Calculated properties

With WC, we obtain for AgIn2AsSe2(100) surface [#119] (film 4.3 angstroms in thickness) an ionization potential of 4.60 eV.
Calculations on Bi substituting for Sb in Sc4CSb2 [I4/mmm] (1 in 10) with DFT-PBEsol yield a density of states within about 0.4 eV of the Fermi energy of 0.736 states/eV per atom.
Calculations on Ni substituting for Zn in Mg5Ag2Zn [#55] (1 out of 4) with DFT-HSE06 yield a substitution energy E_sub of -0.21 eV.
With HISS, we obtain for Ta2Co3Si(10-10) surface [#194] (film 12.5 angstroms in thickness) (remark: doubtful: it includes the strain energy of another functional's geometry) an E_surf of 3.43 J/m2.
With BEEF-vdW, we obtain for Ga3N2P(100) surface [#44] (film 6.8 angstroms in thickness) an electron affinity (EA) of 4.17 eV.
With DFT-PBEsol, we obtain for a neutral Pd-site vacancy (site 1 of 5) in ZrTiPd14 [#123] (32-atom supercell) a density of states within about 0.4 eV of the Fermi energy of 0.994 states/eV per atom.
With DFT (LDA), we obtain for Ti6Al2C(111) surface [#225] (film 9.4 angstroms in thickness) a density of states within about 0.2 eV of the Fermi energy of 1.408 states/eV per atom, a degree of spin polarisation around EF of 13.03 % and a maximum atom-resolved spin moment of 0.547 μ_B.
With DFT-HSE06, we obtain for Tl substituting for In in Ba2Mg4InGa3 [P-4m2] (1 in 4) a density of states within about 0.4 eV of the Fermi energy of 0.526 states/eV per atom.
With DFT-PBEsol, we obtain for Ta4MoCr(110) surface [#123] (film 4.5 angstroms in thickness) (remark: doubtful) a density of states within about 0.2 eV of the Fermi energy of 1.328 states/eV per atom.
Calculations on LaInO3 [#11] with DFT-HSE06 yield a cell length a of 6.153 Å, a b of 4.090 Å, a c of 6.766 Å, a calculated density of 6.128 g/cm3, a mean nearest-neighbour distance of 2.130 Å and a ∠(a, c) of the conventional cell of 106.2 °.
With r2SCAN+rVV10, we obtain for Al substituting for Ga (site 1 of 2) in monoclinic Ga2S3 [Cc] (1 in 16) (remark: doubtful: it includes the strain energy of another functional's geometry) a substitution energy E_sub of -1.05 eV.
With r2SCAN+D3(BJ), we obtain for a freestanding sheet of CdI2 [#164] (2-layer) an electron band mass of 0.46 mₑ.
With DFT-HSE06, we obtain for W2AlInO8 [#8] an Al–neighbour distance averaged over the 6 closest atoms of 1.929 Å and an In–neighbour distance averaged over the 6 closest atoms of 2.118 Å.
Calculations on a neutral Y antisite on the Mg site (site 1 of 2) in CaMg6Y [#187] (48-atom supercell) with DFT-PBEsol yield a density of states within about 0.4 eV of the Fermi energy of 0.734 states/eV per atom.
Calculations on a neutral Sr antisite on the Sn site (5-fold site) in Sr2Au4AgSn3 [#115] (30-atom supercell) with DFT-r2SCAN yield a density of states within about 0.4 eV of the Fermi energy of 0.346 states/eV per atom.
Calculations on hexagonal ZrO with DFT-r2SCAN yield an E_f of -2.91 eV atom⁻¹.
Calculations on SmB2C2 [#127] with PET-OMat-S (machine-learned potential) yield a volume of 10.8 Å³ per atom.
With DFT (LDA), we obtain for a neutral Si antisite on the Ir site in IrNiGe2Si2 [#166] (24-atom cell, μi = μi(pure element)) (remark: doubtful: it includes the strain energy of another functional's geometry) a formation enthalpy of 1.68 eV.
With DFT-HSE06, we obtain for ZnTiO3(010) surface [#36] (film 20.5 angstroms in thickness) a mean nearest-neighbour distance of 1.887 Å, a z_max − z_min of the slab's atomic positions of 18.70 Å and a separation of the closest pair of atoms of 1.834 Å.
Calculations on Te substituting for Se (site 1 of 3) in SnGeSSe3 [#2] (1 out of 12) with DFT (LDA) (remark: doubtful: it includes the strain energy of another functional's geometry) yield a substitution energy E_sub of 0.35 eV.
With DFT-HSE06, we obtain for SrB2F8 [C2/m] a computed largest energy gap near the Fermi level of 10.70 eV and a computed energy separation between the highest filled and lowest empty states of 10.70 eV.
Calculations on a neutral Al antisite on the Ir site in Ir2Al3 [#164] (45-atom supercell) with DFT-r2SCAN yield a density of states within about 0.4 eV of the Fermi energy of 0.439 states/eV per atom.
With DFT (LDA), we obtain for Co2Al3 [#139] a density of states within about 0.4 eV of the Fermi energy of 0.458 states/eV per atom, a degree of spin polarisation around EF of 1.94 % and a maximum atom-resolved spin moment of 0.568 μ_B.
Calculations on Zn substituting for In (site 1 of 3) in RhIn6 [#123] (2.78% Zn doping) with DFT-HSE06 yield a density of states within about 0.4 eV of the Fermi energy of 0.360 states/eV per atom.